We ran harmonic transition-state theory on rev-vdW-DF2 on the reaction SiHCl3* → SiHCl2* + Cl* on Si-terminated C54-TiSi2(111) precovered with 8.8 Si per nm² (1.36 nm² cell) (remark: this method missed its lab check on clean surfaces' barriers) and found that its log10 of the forward rate constant in s⁻¹ (200 °C) is 3.6, its log10 of the forward rate constant in s⁻¹ (300 °C) is 5.1, its log10 of the forward rate constant in s⁻¹ (400 °C) is 6.2, its log10 of the backward rate constant in s⁻¹ (300 °C, per site at unit coverages) is 1.1 and its log10 of the reaction probability per collision from the gas (300 °C) is -7.8.

We ran harmonic transition-state theory on RPBE//rev-vdW-DF2 on SiH3N(CH3)2* → SiH2N(CH3)2* + H* over Ni-terminated δ-Ni2Si(100) (axes b < a < c) in the presence of 13.4 Si per nm² (1.05 nm² cell) (remark: the surface itself rearranges; may be too fast, as any rise to the separated fragments isn't counted; the reactant is unbound in this method, so this means little) and found that its log10 of the forward rate constant in s⁻¹ (200 °C) is 7.7, its log10 of the forward rate constant in s⁻¹ (300 °C) is 8.5 and its log10 of the forward rate constant in s⁻¹ (400 °C) is 9.1.

When the reaction N2H4* → 2 NH2* on Ru(0001) precovered with 1.9 (MeCp) per nm² (1.59 nm² cell) is calculated with harmonic transition-state theory on optB88-vdW//rev-vdW-DF2 (remark: the same calculation in rev-vdW-DF2 missed its lab check on clean surfaces' barriers), the log10 of the forward rate constant in s⁻¹ (200 °C) is 9.7, the log10 of the forward rate constant in s⁻¹ (300 °C) is 10.1, the log10 of the forward rate constant in s⁻¹ (400 °C) is 10.4 and the log10 of the backward rate constant in s⁻¹ (300 °C, per site at unit coverages) is -6.1.

When loss of one H atom from adsorbed CH3CNCH3 to the surface, forming CH3NCCH2* and H*, on Al-terminated Ni2Al3(10-11) is calculated with harmonic transition-state theory on RPBE//rev-vdW-DF2, the log10 of the forward rate constant in s⁻¹ (200 °C) is 1.4, the log10 of the forward rate constant in s⁻¹ (300 °C) is 3.4, the log10 of the forward rate constant in s⁻¹ (400 °C) is 4.9 and the log10 of the backward rate constant in s⁻¹ (300 °C, per site at unit coverages) is -0.6.

We ran harmonic transition-state theory on RPBE//rev-vdW-DF2 on the elementary step AlH3Br* → AlH3* + Br* on D0₂₃-type ZrAl3(110) with Al termination and found that its log10 of the forward rate constant in s⁻¹ (200 °C) is 11.3, its log10 of the forward rate constant in s⁻¹ (300 °C) is 11.5, its log10 of the forward rate constant in s⁻¹ (400 °C) is 11.7 and its log10 of the backward rate constant in s⁻¹ (300 °C, per site at unit coverages) is 8.0.

When the dissociation of adsorbed CH3F into adsorbed CH3 and F on Ir(100) is calculated with harmonic transition-state theory on RPBE//rev-vdW-DF2 (remark: the reactant is unbound in this method, so this means little), the log10 of the forward rate constant in s⁻¹ (200 °C) is -4.6, the log10 of the forward rate constant in s⁻¹ (300 °C) is -1.6 and the log10 of the forward rate constant in s⁻¹ (400 °C) is 0.5.

When the reaction Al(CH3)* → Al* + CH3* on Al/Ni-terminated NiAl(110) precovered with 5.3 Al(CH3) per nm² (0.94 nm² cell) is calculated with harmonic transition-state theory on RPBE//rev-vdW-DF2, the log10 of the forward rate constant in s⁻¹ (200 °C) is -9.9, the log10 of the forward rate constant in s⁻¹ (300 °C) is -6.0, the log10 of the forward rate constant in s⁻¹ (400 °C) is -3.3 and the log10 of the backward rate constant in s⁻¹ (300 °C, per site at unit coverages) is 7.5.

We ran harmonic transition-state theory on optB88-vdW//rev-vdW-DF2 on the reaction Si2Cl6* → 2 SiCl3* on Si-terminated CoSi2(111) precovered with 3.6 CO per nm² (1.12 nm² cell) (remark: the same calculation in rev-vdW-DF2 missed its lab check on clean surfaces' barriers; only an estimate, as no saddle converged; may be too fast, as any rise to the separated fragments isn't counted) and found that its log10 of the forward rate constant in s⁻¹ (200 °C) is 2.1, its log10 of the forward rate constant in s⁻¹ (300 °C) is 3.9, its log10 of the forward rate constant in s⁻¹ (400 °C) is 5.2 and its log10 of the reaction probability per collision from the gas (300 °C, if the layer doesn't block it) is -6.2.

When the reaction Rh(acac)(cod)* + O* → Rh(acac)* + cyclo[CH(O)CH2CH2CHCHCH2CH2CH]* on Rh(111) precovered with 5.1 O per nm² (1.57 nm² cell, acac: acetylacetonate, cod: 1,5-cyclooctadiene) is calculated with harmonic transition-state theory on r2SCAN+rVV10//rev-vdW-DF2 (remark: the same calculation in rev-vdW-DF2 missed its lab check on clean surfaces' barriers; the barrier may be far too high, as the path may not begin at the reactant's lowest pose; the path may rise further; only an estimate, as no saddle converged; the slab's lower magnetic state isn't used; may be too fast, as any rise to the separated fragments isn't counted), the log10 of the forward rate constant in s⁻¹ (200 °C, per site at unit coverages) is -21.1, the log10 of the forward rate constant in s⁻¹ (300 °C, per site at unit coverages) is -15.1 and the log10 of the forward rate constant in s⁻¹ (400 °C, per site at unit coverages) is -11.0.

We ran harmonic transition-state theory on rev-vdW-DF2 on the formation of Ir(CO)3* and CH3CHCH2* from Ir(CH2CHCH2)(CO)3* and H* on the Si-terminated (011) facet of IrSi (unit cell with b < a < c) (remark: this method missed its lab check on barriers; a lower path, on which other bonds change too, may exist; a much lower path may exist) and found that its log10 of the forward rate constant in s⁻¹ (200 °C, per site at unit coverages) is 1.4, its log10 of the forward rate constant in s⁻¹ (300 °C, per site at unit coverages) is 3.8, its log10 of the forward rate constant in s⁻¹ (400 °C, per site at unit coverages) is 5.6 and its log10 of the backward rate constant in s⁻¹ (300 °C, per site at unit coverages) is -3.6.

When the reaction Ni(Me-amd)2* → Ni(CH3NC(CH3)NCH2)(Me-amd)* + H* on Ni/Si-terminated NiSi(111) precovered with 3.9 I per nm² (1.54 nm² cell, Me-amd: N,N'-dimethylacetamidinate) is calculated with harmonic transition-state theory on optB88-vdW//rev-vdW-DF2 (remark: the same calculation in rev-vdW-DF2 missed its lab check on clean surfaces' barriers; the surface itself rearranges; the layer rearranges into a higher form than its reference, and a lower one may exist; an adsorbed state may be short-lived; it may split as it lands; the barrier may be far too high, as the path may not begin at the reactant's lowest pose; may be too fast, as any rise to the separated fragments isn't counted), the log10 of the forward rate constant in s⁻¹ (200 °C) is -1.2, the log10 of the forward rate constant in s⁻¹ (300 °C) is 1.1 and the log10 of the forward rate constant in s⁻¹ (400 °C) is 2.8.

We ran harmonic transition-state theory on optB88-vdW//rev-vdW-DF2 on the reaction Al(CH3)2Cl* → Al(CH3)2* + Cl* on Al-terminated RuAl(100) precovered with 1.9 dmbd per nm² (1.61 nm² cell, dmbd: 2,3-dimethylbutadiene) (remark: the same calculation in rev-vdW-DF2 missed its lab check on clean surfaces' barriers; the barrier may be too high, as the path starts above the reactants' lowest state; the saddle has no imaginary mode on a rigid slab; may be too fast, as any rise to the separated fragments isn't counted) and found that its log10 of the forward rate constant in s⁻¹ (200 °C) is 5.9, its log10 of the forward rate constant in s⁻¹ (300 °C) is 7.2, its log10 of the forward rate constant in s⁻¹ (400 °C) is 8.0 and its log10 of the reaction probability per collision from the gas (300 °C, if the layer doesn't block it) is 0.0.

When SiCl3I(ads) → SiCl2I(ads) + Cl(ads) on tetragonal MoSi2(110) (Mo/Si termination) is calculated with harmonic transition-state theory on RPBE//rev-vdW-DF2 (remark: the barrier may be too low, as DFT didn't follow the whole path), the log10 of the forward rate constant in s⁻¹ (200 °C) is 9.2, the log10 of the forward rate constant in s⁻¹ (300 °C) is 9.8, the log10 of the forward rate constant in s⁻¹ (400 °C) is 10.2, the log10 of the backward rate constant in s⁻¹ (300 °C, per site at unit coverages) is 3.7 and the log10 of the reaction probability per collision from the gas (300 °C) is -0.8.

We ran harmonic transition-state theory on r2SCAN+rVV10//rev-vdW-DF2 on the reaction Hf(N(CH3)2)2(NH3)* → Hf(HN(CH3)2)(N(CH3)2)(NH2)* on Hf/N-terminated HfN(100) (remark: the same calculation in rev-vdW-DF2 missed its lab check on barriers; further bonds break past the saddle) and found that its log10 of the forward rate constant in s⁻¹ (200 °C) is 3.2, its log10 of the forward rate constant in s⁻¹ (300 °C) is 4.8, its log10 of the forward rate constant in s⁻¹ (400 °C) is 6.0 and its log10 of the backward rate constant in s⁻¹ (300 °C) is 5.0.

We ran harmonic transition-state theory on rev-vdW-DF2 on the reaction Al(N(CH3)2)2(Cp)* → Al(N(CH3)2)(Cp)* + N(CH3)2* on Al/Rh-terminated RhAl(110) (remark: this method missed its lab check on barriers; an adsorbate's ring lies on the surface, and has nearly left its metal) and found that its log10 of the forward rate constant in s⁻¹ (200 °C) is 5.9, its log10 of the forward rate constant in s⁻¹ (300 °C) is 7.5 and its log10 of the forward rate constant in s⁻¹ (400 °C) is 8.6.

We ran harmonic transition-state theory on RPBE//rev-vdW-DF2 on the surface reaction WO2F2_ad → WO2F_ad + F_ad on Si-terminated WSi2(112) (tetragonal phase) in the presence of 4.8 coadsorbed O per nm² (1.24 nm² cell) (remark: the surface itself rearranges; the barrier may be too high, as the path starts above the reactants' lowest state; the saddle has no imaginary mode on a rigid slab) and found that its log10 of the forward rate constant in s⁻¹ (200 °C) is 6.9, its log10 of the forward rate constant in s⁻¹ (300 °C) is 8.0, its log10 of the forward rate constant in s⁻¹ (400 °C) is 8.7 and its log10 of the backward rate constant in s⁻¹ (300 °C, per site at unit coverages) is 4.3.

When the reaction AlHI* → AlH* + I* on Al/Cu-terminated θ-CuAl2(101) is calculated with harmonic transition-state theory on optB88-vdW//rev-vdW-DF2 (remark: the same calculation in rev-vdW-DF2 missed its lab check on barriers), the log10 of the forward rate constant in s⁻¹ (200 °C) is 9.4, the log10 of the forward rate constant in s⁻¹ (300 °C) is 9.8, the log10 of the forward rate constant in s⁻¹ (400 °C) is 10.2 and the log10 of the backward rate constant in s⁻¹ (300 °C, per site at unit coverages) is 9.1.

When the cyclo[CH(SiCl2)CHCHCHCH](a) → cyclo[CH(SiCl)CHCHCHCH](a) + Cl(a) step on a Mo5Si3(110) slab with Si termination is calculated with harmonic transition-state theory on optB88-vdW//rev-vdW-DF2 (remark: the same calculation in rev-vdW-DF2 missed its lab check on barriers; the barrier may be too low, as DFT didn't follow the whole path), the log10 of the forward rate constant in s⁻¹ (200 °C) is 8.1, the log10 of the forward rate constant in s⁻¹ (300 °C) is 8.9, the log10 of the forward rate constant in s⁻¹ (400 °C) is 9.5 and the log10 of the backward rate constant in s⁻¹ (300 °C, per site at unit coverages) is 5.8.

When the reaction MoH2(EtCp)2* → MoH2(EtCp)* + (EtCp)* on Mo(110) precovered with 9.1 O per nm² (1.75 nm² cell) is calculated with harmonic transition-state theory on r2SCAN+rVV10//rev-vdW-DF2 (remark: the same calculation in rev-vdW-DF2 missed its lab check on clean surfaces' barriers; an adsorbate's ring lies on the surface, and has nearly left its metal; may be too fast, as any rise to the separated fragments isn't counted), the log10 of the forward rate constant in s⁻¹ (200 °C) is 9.7, the log10 of the forward rate constant in s⁻¹ (300 °C) is 10.1 and the log10 of the forward rate constant in s⁻¹ (400 °C) is 10.5.

We ran harmonic transition-state theory on RPBE//rev-vdW-DF2 on SiCl4* → SiCl3* + Cl* over Si-terminated Mo3Si(110) in the presence of 3.7 N(CH3)2 per nm² (1.35 nm² cell) (remark: the search may have missed a lower arrangement of the layer; DFT didn't follow the whole path; may be too fast, as any rise to the separated fragments isn't counted; the reactant is unbound in this method, so this means little) and found that its log10 of the forward rate constant in s⁻¹ (200 °C) is -15.8, its log10 of the forward rate constant in s⁻¹ (300 °C) is -11.1 and its log10 of the forward rate constant in s⁻¹ (400 °C) is -7.7.

We ran harmonic transition-state theory on rev-vdW-DF2 on the reaction Ta((CH3)3CN)* → Ta* + (CH3)3CN* on Al-terminated Al3Ta(110) precovered with 17.2 Al per nm² (1.4 nm² cell) (remark: this method missed its lab check on clean surfaces' barriers; the surface itself rearranges; the layer rearranges into a higher form than its reference, and a lower one may exist; an adsorbed state may be short-lived; the barrier may be far too high, as the path may not begin at the reactant's lowest pose; a lower path, on which other bonds change too, may exist; only an estimate, as no saddle converged) and found that its log10 of the forward rate constant in s⁻¹ (200 °C) is -13.3, its log10 of the forward rate constant in s⁻¹ (300 °C) is -8.5 and its log10 of the forward rate constant in s⁻¹ (400 °C) is -5.2.

We ran harmonic transition-state theory on r2SCAN+rVV10//rev-vdW-DF2 on the conversion of adsorbed CCHCH2CHCCH2CH2CO and adsorbed oxygen into adsorbed CCHCH2CHCCHCH2CO and adsorbed OH on Pt(111) (remark: the same calculation in rev-vdW-DF2 missed its lab check on barriers) and found that its log10 of the forward rate constant in s⁻¹ (200 °C, per site at unit coverages) is -2.4, its log10 of the forward rate constant in s⁻¹ (300 °C, per site at unit coverages) is 0.4, its log10 of the forward rate constant in s⁻¹ (400 °C, per site at unit coverages) is 2.3 and its log10 of the backward rate constant in s⁻¹ (300 °C, per site at unit coverages) is 0.1.

We ran harmonic transition-state theory on rev-vdW-DF2 on the reaction SiH2I2* → SiHI2* + H* on Co/Si-terminated CoSi(100) precovered with 4.3 PF3 per nm² (1.17 nm² cell) (remark: this method missed its lab check on clean surfaces' barriers) and found that its log10 of the forward rate constant in s⁻¹ (200 °C) is 9.4, its log10 of the forward rate constant in s⁻¹ (300 °C) is 10.0, its log10 of the forward rate constant in s⁻¹ (400 °C) is 10.4, its log10 of the backward rate constant in s⁻¹ (300 °C, per site at unit coverages) is 9.6 and its log10 of the reaction probability per collision from the gas (300 °C, if the layer doesn't block it) is -0.1.

When the reaction Ta((CH3)3CN)(N(CH3)2)3(NH3)* → Ta((CH3)3CN)(N(CH3)2)3* + NH3* on N-terminated ε-TaN(10-11) is calculated with harmonic transition-state theory on RPBE//rev-vdW-DF2 (remark: a pose with a barely broken bond is lower), the log10 of the forward rate constant in s⁻¹ (200 °C) is 11.2, the log10 of the forward rate constant in s⁻¹ (300 °C) is 11.6 and the log10 of the forward rate constant in s⁻¹ (400 °C) is 11.9.

We ran harmonic transition-state theory on optB88-vdW//rev-vdW-DF2 on the reaction AlH2(iPr-amd)* → AlH2* + iPr-amd* on Co(0001) (iPr-amd: N,N'-diisopropylacetamidinate) (remark: the same calculation in rev-vdW-DF2 missed its lab check on barriers; only an estimate, as no saddle converged; a reactant or product has no intact minimum; further bonds break past the saddle) and found that its log10 of the forward rate constant in s⁻¹ (200 °C) is -3.2, its log10 of the forward rate constant in s⁻¹ (300 °C) is -0.6, its log10 of the forward rate constant in s⁻¹ (400 °C) is 1.2 and its log10 of the reaction probability per collision from the gas (300 °C) is -1.6.

When the reaction Ti(N(CH3)2)2Cl* → Ti(N(CH3)2)Cl* + N(CH3)2* on N/Ti-terminated TiN(100) is calculated with harmonic transition-state theory on optB88-vdW//rev-vdW-DF2 (remark: the same calculation in rev-vdW-DF2 missed its lab check on barriers), the log10 of the forward rate constant in s⁻¹ (200 °C) is -2.6, the log10 of the forward rate constant in s⁻¹ (300 °C) is 0.2, the log10 of the forward rate constant in s⁻¹ (400 °C) is 2.1 and the log10 of the backward rate constant in s⁻¹ (300 °C, per site at unit coverages) is 6.0.

We ran harmonic transition-state theory on rev-vdW-DF2 on the reaction Ti(CH3)Cl3* → TiCl3* + CH3* on Al-terminated γ-TiAl(110) precovered with 6.6 C2H5 per nm² (1.37 nm² cell) (remark: this method missed its lab check on clean surfaces' barriers; the surface itself rearranges; an adsorbed state may be short-lived; the barrier may be far too high, as the path may not begin at the reactant's lowest pose; the layer rearranges into a higher form than its reference, and a lower one may exist; may include a further rebuilding of the surface; may be too fast, as any rise to the separated fragments isn't counted) and found that its log10 of the forward rate constant in s⁻¹ (200 °C) is -22.6, its log10 of the forward rate constant in s⁻¹ (300 °C) is -17.0 and its log10 of the forward rate constant in s⁻¹ (400 °C) is -13.1.

When the decomposition of adsorbed CHCHC to adsorbed CCHC and adsorbed H on silicon-terminated HfSi(210) (indexed with b < c < a) is calculated with harmonic transition-state theory on RPBE//rev-vdW-DF2, the log10 of the forward rate constant in s⁻¹ (200 °C) is 1.3, the log10 of the forward rate constant in s⁻¹ (300 °C) is 3.4, the log10 of the forward rate constant in s⁻¹ (400 °C) is 4.9 and the log10 of the backward rate constant in s⁻¹ (300 °C, per site at unit coverages) is 8.0.

We ran harmonic transition-state theory on r2SCAN+rVV10//rev-vdW-DF2 on Al(CH3)2Cl(ads) → Al(CH3)Cl(ads) + CH3(ads) on Al3Sc(111) (Al/Sc termination, Al precoverage 16.4 nm⁻²) (1.16 nm² cell) (remark: the same calculation in rev-vdW-DF2 missed its lab check on clean surfaces' barriers; the surface itself rearranges; an adsorbed state may be short-lived; the saddle has no imaginary mode on a rigid slab; may be too fast, as any rise to the separated fragments isn't counted) and found that its log10 of the forward rate constant in s⁻¹ (200 °C) is 8.6, its log10 of the forward rate constant in s⁻¹ (300 °C) is 9.2 and its log10 of the forward rate constant in s⁻¹ (400 °C) is 9.6.

We ran harmonic transition-state theory on r2SCAN+rVV10//rev-vdW-DF2 on the reaction WOF4* + Si(CH3)3* → WOF3* + SiF(CH3)3* on W(110) (remark: the same calculation in rev-vdW-DF2 missed its lab check on barriers; the path may rise further; a lower minimum lies just before the saddle; only an estimate, as no saddle converged; further bonds break past the saddle) and found that its log10 of the forward rate constant in s⁻¹ (200 °C, per site at unit coverages) is -0.3, its log10 of the forward rate constant in s⁻¹ (300 °C, per site at unit coverages) is 2.0 and its log10 of the forward rate constant in s⁻¹ (400 °C, per site at unit coverages) is 3.6.